GGA-PBEsol predicts that the (101) surface of RbSrCl2Br (space group P4/mbm) (4.7 Å film) has an ionization energy of 6.8 eV.

BEEF-vdW gives Sn₂Pb₂SeTe₃(100) (space group C2/m) (14.5 Å thick layer) an ionization energy of 5.1 eV.

rev-vdW-DF2 predicts that InCdCsP₂(100) (space group C2/m) (20.5 Å thick layer) has an ionization energy of 3.7 eV.

PBEsol+U predicts that HfFe₂F₈(110) (space group I4̄2m) (3.5 Å thick layer) (remark: doubtful: the run may have ended in a false, metastable or unconverged electronic or spin state) has an ionization energy of 6.5 eV.

vdW-DF3-opt2 gives ZnCa₅O₆(010) (space group C2/m) (14.9 Å thick layer) an ionization energy of 3.8 eV.

WC gives SnPbS₂(010) (space group Pmmn) (11.7 Å thick layer) an ionization energy of 4.3 eV.

GGA-PBEsol predicts that Cd₂MgS₃(101̄0) (space group P3̄m1) (13.1 Å thick layer) has an ionization energy of 6.3 eV.

vdW-DF2 gives the (110) surface of CuBi3O6 (space group P2/m) (9.5 Å film) an ionization energy of 5.5 eV.

HISS predicts that a 2D sheet of PdF₄ (palladium tetrafluoride) (space group Cmce) (thickness of 2 layers) has an ionization energy of 11.8 eV.

HSE gives Yb₂OS₂(010) (space group P2₁/c) (6.7 Å thick layer) (remark: 4f levels left out) an ionization energy of 6.6 eV.

mTASK predicts that GaIn₄As₂Sb₃(100) (space group Imm2) (4.4 Å thick layer) has an ionization energy of 4.9 eV.

r²SCAN gives the (11-20) surface of K4CdBi2 (space group R-3m) (15.2 Å film) an ionization energy of 3.1 eV.